Simulation summary

r2SCAN run on tetragonal MnCuAl2 in P4/mmm, (102)-oriented surface finished: workfunction = 4.60 eV
HSE06 run on wurtzite gallium monoarsenide finished: lowest formation energy of an A_B + B_A antisite defect pair = 2.73 eV
r2SCAN run on monoclinic Li4MgHg in P2_1/m, (011)-oriented surface finished: surface energy σ = 0.57 J/m2
HSE06 run on tetragonal Ag16BiIn7B8S32 in I-4 finished: V/N = 20.5 A^3/atom